First-principles data

Compound  Space group  Functional  Result
monoclinic LiBe2(BO3)F2  P2_1  DFT-r2SCAN  crystallographic density Dx 2.16 g/cm³; formation energy with respect to competing phases 56 meV/atom; atomisation energy per atom 5.84 eV atom⁻¹
rhombohedral YFeCo2  R-3m  DFT-r2SCAN  crystallographic density Dx 7.31 g/cm³; formation energy with respect to competing phases 49 meV/atom; atomisation energy per atom 4.68 eV atom⁻¹; Fermi-level density of states 0.63 per eV per atom